crystal  symmetry  method  result
MoV2Ta  P4/mmm, tetragonal  r²SCAN  plasma frequency 5.94 eV; Fermi-surface rms average of v_F 4.10 ×10⁵ m/s; product of electrical resistivity ρ and carrier mean free path λ 6.17 ×10⁻¹⁶ Ω m²; min. plasma freq. 4.88 eV; ħω_p (max) 6.40 eV; electrical resistivity times electron mean free path (ρ·λ) for transport along the best axis 5.28 ×10⁻¹⁶ Ω m²
Ag3Pd2La  P6/mmm, hexagonal  r²SCAN  Ag 4d orbital occupancy per atom 9.8; Ag 4d-band center vs. E_F (occupied states) -5.00 eV
In3PS3  Pmn21  r2SCAN+rVV10  electron effective mass along a 0.18 mₑ; electron effective mass along [001] 0.19 mₑ; b-axis electron effective mass 0.22 mₑ
Ir2DyB2  Fddd, orthorhombic  r²SCAN  bulk modulus B_0 212 GPa
BiV5O10  C2/m  r2SCAN+U  minimum vanadium–oxygen bond distance d_min 1.77 angstrom; minimum bismuth–oxygen bond distance d_min 2.42 angstrom
La2Cu2Sn  Cmmm  r²SCAN  shear modulus G 22.9 GPa; Young's modulus E 61.3 GPa; Poisson ratio 0.34; ρ_calc 7.16 g/cc; bulk modulus −V(∂P/∂V) 63.3 GPa; universal elastic anisotropy (A_U) 0.56
K2CaZrSe4  P2/m  r2SCAN+rVV10  m_h* along b 0.26 mₑ; hole effective mass along the a axis 0.88 mₑ; hole effective mass m_h* normal to the (001) plane 2.8 mₑ
IrInO4  I4_1md, tetragonal  r²SCAN  net spin moment 0.0 μB/atom